We ran DFT-r2SCAN on YNiGa [Pnma] and found that its T_c assuming an effective Coulomb repulsion μ* of 0.10 is 1.6 K and its T_c assuming an effective Coulomb repulsion μ* of 0.16 is 0.48 K.

When BaZnZr2N4 [Cmcm] is calculated with DFT-r2SCAN (remark: has imaginary modes; without LO-TO splitting), the maximum zone-center phonon frequency (no LO-TO splitting) is 733 cm^-1.

When TeO2 [C2] is calculated with DFT-r2SCAN, the first-neighbor distance r(Te–O) is 1.85 Å.

We ran DFT-r2SCAN on AuOCl [R-3] and found that its optical permittivity ε_opt is 5.72, its ionic permittivity is 0.89, its refractive index is 2.39, its linear birefringence is 0.199, its sub-bandgap reflectance is 0.168 and its electronic polarizability is 8.51 Å³ per formula unit.

When ZnIn2Se2S2 [C2] (at 300 K) is calculated with r2SCAN+rVV10, the κ_lat is 6.1 W m-1 K-1, the lattice contribution to thermal conductivity in the isotopically pure limit is 6.2 W m-1 K-1, the κ_L at 100 nm grain size is 3.2 W m-1 K-1, the thermal diffusivity of the lattice is 4.0 mm²/s, the volumetric specific heat at constant volume is 1.53 MJ/(m³ K) and the heat-capacity-weighted phonon–phonon linewidth in per cent of frequency is 1.3.

We ran r2SCAN+rVV10 on Ca5Te4Se [Immm] (at 300 K) and found that its phonon frequency below which 50% of the heat is carried is 45 cm^-1 and its phonon frequency below which 90% of the heat is carried is 86 cm^-1.

When free carriers (electrons) in scheelite-type ThGeO4 is calculated with r2SCAN+SOC, the Seebeck coefficient at 900 K and a carrier concentration of 1e+18 cm⁻³ is -668 μV/K, the Seebeck coefficient at 900 K and a carrier concentration of 1e+19 cm⁻³ is -472 μV/K, the Seebeck coefficient at 900 K and a carrier concentration of 1e+20 cm⁻³ is -287 μV/K and the Seebeck coefficient at 900 K and a carrier concentration of 1e+21 cm⁻³ is -151 μV/K.

When Sr3CoRhO6 [C2/c] is calculated with r2SCAN+U and HSE06, the wavenumber of the most intense infrared band is 520 cm^-1, the I_IR of the strongest band is 1063 km/mol, the IR intensity summed over all modes is 7037 km/mol and the highest polar longitudinal optical phonon frequency is 657 cm^-1.

When SrAsSe2F [P4/nmm] is calculated with r2SCAN+rVV10 (remark: has imaginary modes; without LO-TO splitting), the maximum zone-center phonon frequency (no LO-TO splitting) is 346 cm^-1.

When Sr3Ga2P4 [C2/c] (at 300 K) is calculated with DFT-r2SCAN, the wavenumber below which modes carry 50% of the heat in a polycrystal with 100 nm grains is 52 cm^-1 and the wavenumber below which modes carry 90% of the heat in a polycrystal with 100 nm grains is 137 cm^-1.

When MgMnGa4Se8 [C2] is calculated with r2SCAN+rVV10, the specific heat at constant volume at 298 K is 0.331 J/g·K.

We ran r2SCAN+SOC on free carriers (electrons) in La6UO12 [R-3] (remark: The electrons are so heavy that they may hop rather than move in bands, which the calculation assumes) and found that its Seebeck coefficient at 300 K and a carrier concentration of 1e+18 cm⁻³ is -746 μV/K, its Seebeck coefficient at 300 K and a carrier concentration of 1e+19 cm⁻³ is -547 μV/K, its Seebeck coefficient at 300 K and a carrier concentration of 1e+20 cm⁻³ is -348 μV/K and its Seebeck coefficient at 300 K and a carrier concentration of 1e+21 cm⁻³ is -137 μV/K.

When BaCuP [P63/mmc] is calculated with r2SCAN+SOC (remark: The undoped crystal's own electrons and holes change the coefficient by 10 μV/K or more up to 10²⁰ per cm³ at 300 K, up to 10²¹ at 600 K and up to 10²¹ at 900 K, and the second set's often at heavier doping and lower temperature too. Those values, of which some even have their sign reversed, hang on the overlap, and on giving electrons and holes the same relaxation time. r2SCAN can close a real gap. HSE06 gives these bands no gap), the intrinsic electrical conductivity divided by the relaxation time at 300 K is 39 ×10¹⁸ per Ω m s, the intrinsic electrical conductivity divided by the relaxation time at 600 K is 41 ×10¹⁸ per Ω m s and the intrinsic electrical conductivity divided by the relaxation time at 900 K is 45 ×10¹⁸ per Ω m s.

When free carriers (electrons) in Ca2PN3 [Cmce] is calculated with r2SCAN+SOC, the (S²σ/τ)_max at T = 300 K is 9.3 ×10¹⁰ W/(m K² s), the (S²σ/τ)_max at T = 600 K is 29 ×10¹⁰ W/(m K² s) and the (S²σ/τ)_max at T = 900 K is 49 ×10¹⁰ W/(m K² s).

When Rh3Pb2Se2 [R-3m] is calculated with DFT-r2SCAN, the temperature coefficient of resistance (TCR) at 300 K is 0.35 % per K, the resistivity ρ at T = 77 K is 18 μΩ-cm, the lowest 8 nm nanowire resistivity among the three axes at 300 K is 110 μΩ-cm, the current-weighted carrier mean free path ℓ (300 K) is 3.3 nm, the transport relaxation time τ_tr (Drude model, 300 K) is 8.3 fs and the electronic thermal conductivity LσT at 300 K (Wiedemann–Franz) is 8.5 W m-1 K-1.

We ran DFT-HSE06 on MgGa2SiN4 [I-42m] and found that its optical permittivity ε_opt is 4.61, its refractive index is 2.15, its linear birefringence is 0.015, its sub-bandgap reflectance is 0.133 and its electronic polarizability is 11.4 Å³ per formula unit.

When Na3AgO2 [Ibam] (at 300 K) is calculated with DFT-r2SCAN, the κ_lat is 4.3 W m-1 K-1, the lattice contribution to thermal conductivity in the isotopically pure limit is 4.4 W m-1 K-1, the κ_L at 100 nm grain size is 3.2 W m-1 K-1, the thermal diffusivity of the lattice is 1.7 mm²/s, the volumetric specific heat at constant volume is 2.54 MJ/(m³ K) and the heat-capacity-weighted phonon–phonon linewidth in per cent of frequency is 3.6.

We ran r2SCAN and HSE06 on Ba2NbF8 [Cm] and found that its maximum longitudinal piezoelectric stress coefficient is 0.30 C/m2, its highest longitudinal piezoelectric charge constant d is 3.5 pC/N, its highest piezoelectric d constant for shear deformation is 5.7 pC/N, its hydrostatic piezoelectric strain coefficient (magnitude) is 3.5 pC/N, its longitudinal piezoelectric g constant maximised over direction is 45.3 mV m/N and its max. thickness-mode k² is 0.9 %.

We ran r2SCAN+SOC on free carriers (electrons) in Al11O15N [P1] and found that its (S²σ/τ)_max at T = 300 K is 2.6 ×10¹⁰ W/(m K² s), its (S²σ/τ)_max at T = 600 K is 7.2 ×10¹⁰ W/(m K² s) and its (S²σ/τ)_max at T = 900 K is 13 ×10¹⁰ W/(m K² s).

We ran DFT-r2SCAN on InAsO4·H2O [P-1] and found that its ω_max is 3435 cm^-1, its maximum longitudinal phonon frequency at the Gamma point is 3435 cm^-1, its average phonon frequency ⟨ω⟩ is 676 cm^-1, its Debye temperature from the first moment of the phonon density of states is 1297 K, its widest phononic band gap is 1707 cm^-1 and its energy of zero-point lattice vibrations is 125.8 meV per atom.

When Bi2ZnMnO6 [R3] (at 300 K) is calculated with r2SCAN+U, the κ_lat is 2.9 W m-1 K-1, the lattice contribution to thermal conductivity in the isotopically pure limit is 2.9 W m-1 K-1, the κ_L at 100 nm grain size is 2.1 W m-1 K-1, the thermal diffusivity of the lattice is 1.0 mm²/s, the volumetric specific heat at constant volume is 2.79 MJ/(m³ K) and the heat-capacity-weighted phonon–phonon linewidth in per cent of frequency is 4.3.

We ran r2SCAN and r2SCAN+rVV10 on AgAlSe2 [P-4m2] and found that its max. EO coefficient r_ij is 1.05 pm/V, its largest product of the cubed refractive index and the Pockels coefficient is 16.2 pm/V and its maximum n³r/ε with ε along the applied field is 1.93 pm/V.

We ran DFT-r2SCAN on K2Se2O7 [C2/c] and found that its ω_max is 992 cm^-1, its maximum longitudinal phonon frequency at the Gamma point is 992 cm^-1, its average phonon frequency ⟨ω⟩ is 351 cm^-1, its Debye temperature from the first moment of the phonon density of states is 674 K, its widest phononic band gap is 198 cm^-1 and its energy of zero-point lattice vibrations is 65.3 meV per atom.

We ran DFT-r2SCAN on Ba2ZnGe2OS6 [P-421m] (at 600 K) and found that its median mean free path (MFP) of heat-conducting phonons is 30 nm, its median v_g of heat-carrying phonons is 2.1 km/s and its median τ of heat-carrying phonons is 13 ps.

When hole transport in Ba2Ca2P2Se [I4/mmm] is calculated with HSE06+SOC, the (S²σ/τ)_max at T = 300 K is 9.3 ×10¹⁰ W/(m K² s), the (S²σ/τ)_max at T = 600 K is 18 ×10¹⁰ W/(m K² s) and the (S²σ/τ)_max at T = 900 K is 27 ×10¹⁰ W/(m K² s).

We ran DFT-r2SCAN on Ho2S3 [Pnma] and found that its RMS atomic displacement (Ho, a axis, 298 K) is 0.076 Å, its u_rms(Ho) along b at 298 K is 0.071 Å, its rms vibrational amplitude of holmium in the c direction at 298 K is 0.086 Å, its RMS atomic displacement (S, a axis, 298 K) is 0.079 Å, its u_rms(S) along b at 298 K is 0.080 Å and its rms vibrational amplitude of sulfur in the c direction at 298 K is 0.083 Å.

We ran r2SCAN+rVV10 on KFeSe2 [C2/c] and found that its phonon free energy at 50 K is 25 meV per atom, its phonon free energy at 100 K is 19 meV per atom, its phonon free energy at 200 K is -5 meV per atom, its phonon free energy at 298 K is -41 meV per atom, its phonon free energy at 600 K is -194 meV per atom and its phonon free energy at 1000 K is -457 meV per atom.

We ran HSE06+SOC on AgHg2BS4 [Pmn2_1] and found that its ratio of a-axis electrical conductivity to relaxation time at 900 K without doping is 0.00027 ×10¹⁸ per Ω m s, its ratio of b-axis electrical conductivity to relaxation time at 900 K without doping is 0.00024 ×10¹⁸ per Ω m s and its undoped electrical conductivity over relaxation time along the c axis at 900 K is 0.00033 ×10¹⁸ per Ω m s.

We ran DFT-r2SCAN on Ag3Mg2SbO6 [P3_112] (remark: signs depend on the cell's orientation) and found that its piezoelectric polarisation per unit strain, e14 is 0.00 C/m2 and its piezoelectric polarisation per unit strain, e22 is 0.00 C/m2.

We ran r2SCAN+U on SrCo(SeO4)2 [R-3] (at 300 K) and found that its wavenumber below which modes carry 50% of the heat in a polycrystal with 100 nm grains is 64 cm^-1 and its wavenumber below which modes carry 90% of the heat in a polycrystal with 100 nm grains is 246 cm^-1.

When hole transport in La2AlN3 [C2/c] is calculated with r2SCAN+SOC, the Seebeck coefficient at 300 K and a carrier concentration of 1e+18 cm⁻³ is 630 μV/K, the Seebeck coefficient at 300 K and a carrier concentration of 1e+19 cm⁻³ is 432 μV/K, the Seebeck coefficient at 300 K and a carrier concentration of 1e+20 cm⁻³ is 239 μV/K and the Seebeck coefficient at 300 K and a carrier concentration of 1e+21 cm⁻³ is 85 μV/K.

When Mg2Tl [P-62m] is calculated with PBEsol+SOC, the plasma frequency is 5.3 eV, the ⟨v_F²⟩^(1/2) is 0.81 ×10⁶ m/s, the Fermi-level density of states g(E_F) summed over spin is 0.37 per eV per atom, the λ_e-ph is 0.53, the electron–phonon transport coupling constant λ_tr is 0.52 and the phonon energy ħω where cumulative λ_tr(ω) reaches λ_tr/2 is 6.4 meV.